Computed values

- gaseous YCl3(NMe3)⁻, doublet, anion of: trichloro(trimethylamine)yttrium: ωB97X-D3(BJ) Hirshfeld charge on the Y atom 0.10 e, Hirshfeld charge on each Cl atom -0.37 e, Hirshfeld charge on the trimethylamine ligand 0.01 e, Hirshfeld spin population on the Y atom 0.90, Hirshfeld spin population on each Cl atom 0.02, Hirshfeld spin population on the trimethylamine ligand 0.03